Compound	Symmetry	Case	Theory	Remark	Result	expt.
CaMg2Cu4	I4/mmm	-	PET-OMAD-S (machine-learned potential)	-	volume 17 Å3/atom	-
Pd2P	Fm-3m	-	DFT-LDA	-	incompressibility 194 GPa	-
SnSiO4	P2/c	-	rigid-ion Morse (force field)	without LO-TO splitting	maximum zone-center phonon frequency (no LO-TO splitting) 910 cm^-1	-
GeS2	Fdd2	-	DFT (PBEsol)	-	lowest zone-centre optic mode frequency (negative when imaginary) 28.75 cm^-1; orientationally averaged electronic relative permittivity ε_r,∞ 4.749; n_∞ (orientational average) 2.179	refractive index = 2.3 (orthorhombic, single crystal, greatest principal value, yellow light)
Li2NaAs	Fm-3m	-	DFT (PBEsol)	-	elastic stiffness constant C44 31.55 GPa; polycrystalline Poisson's ratio ν (Hill average) 0.200; isotropic aggregate V_P 4.994 km s⁻¹; transverse acoustic velocity v_T in polycrystalline form 3.059 km s⁻¹; Debye temperature from elastic constants 397.1 K	-
Ga2Y4N	I4/mmm	-	r2SCAN meta-GGA	-	volume 23 Å3/atom	-
GaAg2BaGe	I4mm	-	DFT (PBEsol)	-	incompressibility 65 GPa	-
Cd2Zn2Se3Te	Pm	-	HSE06 hybrid DFT	-	theoretical electronic band gap 1.1 eV	-
AgCuScY	F-43m	on the lattice of YScAuAg	HSE06 hybrid DFT	-	D(E) averaged from about 0.2 eV below to about 0.2 eV above E_F 0.530 states/eV per atom; ⟨v_F⟩ 5.857 10⁵ m/s	-
In7PAs6	R3m	-	r2SCAN meta-GGA	-	E_f -0.4 eV per atom	-
SiP	P63mc	-	rev-vdW-DF2	-	D(E) averaged from about 0.2 eV below to about 0.2 eV above E_F 0.284 states/eV per atom; ⟨v_F⟩ 7.811 10⁵ m/s; energy per atom referenced to the R-3m structure 188.8 meV/atom	-
Cu2SiO4	I-42d	+1.6% biaxial strain in the (001) plane, other dimensions held	DFT (PBEsol)	doubtful	energy difference ΔE with respect to the unstrained lattice 5.795 meV/atom; average of the two in-plane principal stresses (tension taken as positive) 4.852 GPa	-